| compound | case | theory | remark | result |
|---|---|---|---|---|
| amorphous SiO2 slab carrying 4.1 F atoms per nm² of surface | etch step (*O)SiF3 + CF2(g) → SiF3-CF2-*O (CF2 inserting into the Si-O back bond; once the site has reacted with 1 HF), at a site with one Si that starts bonded to F at 1.56, F at 1.57, F at 1.57 and O at 1.61 Å, whose 1.61 Å bond breaks, 1.45 nm² cell | RPBE//r2SCAN+rVV10 | not checked against measurements; one patch of a glass that a learned potential made; one site of one small amorphous model; the surface is metastable, as it has a lower form | binding energy of the reactant to the surface (negative if bound) 0.06 eV; reaction energy ΔEr (product relative to isolated reactants) -0.36 eV |
| H-covered Si(110) surface, apart from the reacting sites | reaction SiH3Cl(g) → SiH2Cl* + H* (dissociative adsorption) at two bonded surface atoms (bare Si and bare Si), 1.25 nm² simulation cell | HSE06-D3(BJ)//r2SCAN+rVV10 | not checked against measurements | binding energy before reaction (negative if bound) -0.57 eV; ΔE_rxn from the separated reactants to the product -2.52 eV |